DFT results

SiO₂/Si(001) structure after nitridation, Si atom (bonded to 1 H at 1.50 Å, 1 N at 1.75 Å and 2 Si at 2.33 to 2.35 Å; bonded to the added H; 1.3 Å into the Si from the interface) at a regular Si-Si bond with added H (charge -1; 1.2 Å into the Si from the interface) in a stack; r2SCAN ΔSCF on HSE06 geometries (remark: atoms' shifts narrowly missed their lab check; one small model of the interface; atoms move off their sites; the frozen core made Si's shifts 12% too large in test molecules); Si 2p BE shift (zero at the mean line inside defect-free Si) 0.40 eV